Computed values

Formula  System  Method  Sc 4s weight in the excess-electron MO of the rearranged anion [%]  Sc 3d weight in the excess-electron MO of the rearranged anion [%]  Share of the molecular orbital holding the rearranged anion's excess electron that falls outside the free atoms' occupied shells [%]  rms radius of the added electron's orbital after rearrangement of the anion [Å]
gaseous ScEt2(OH)  name: diethyl(hydroxo)scandium  ωB97M-V//ωB97X-D3(BJ)  34  30  30  2.5